Calculated properties

| Compound | Case | Functional | Remark | Result |
|---|---|---|---|---|
| polar orthorhombic ZrO₂ (No. 29) with 3.12% of the anions replaced by N and 1.56% of the O sites vacant to balance charge | Zr₃₂O₆₁N₂ supercell of a (111) film at +2% biaxial strain, uniform switching path through the tetragonal structure | r²SCAN+rVV10 | not checked against measurements; probably an upper bound; the tetragonal structure is distorted | ΔEsw (switching barrier) 22.1 meV per formula unit |
| wurtzite AlN with B on 4.17% of the cation sites and Y on 4.17% of the cation sites | stress-free, one quasi-random Al44B2Y2N48 cell, lowest unconstrained path found for polarization reversal in 48 formula units | r²SCAN+rVV10 | not checked against measurements | ΔEsw (switching barrier) 75.0 meV per formula unit |
| wurtzite ZnS doped with 16.7% Mg on the cation sites | cell relaxed to zero stress, single Zn₄₀Mg₈S₄₈ SQS, all units switched together via the layered hexagonal phase | r²SCAN+rVV10 | not checked against measurements | ΔEsw (switching barrier) 300.0 meV per formula unit; ΔE between final and initial polarization states, E_final − E_initial, with dopants kept on their original sites 0.0 meV per formula unit |
| wurtzite AlN co-doped with Zn (12.5% of cation sites) and Sn (12.5% of cation sites) | fully relaxed, one Al₃₆Zn₆Sn₆N₄₈ SQS, lowest unconstrained polarization switching pathway found for 48 f.u. | LDA | not checked against measurements | ΔEsw (switching barrier) 88.5 meV per formula unit |